First-principles data

Pb7Se3Te4 (R-3m), uniaxially strained by +0.8% along [0001] / DFT-PBEsol / calculated VBM–CBM gap: 0.39 eV
CoPu2 (P-62m), +1.2% equibiaxial strain in (0001) / DFT-PBEsol / calculated VBM–CBM gap: 0.00 eV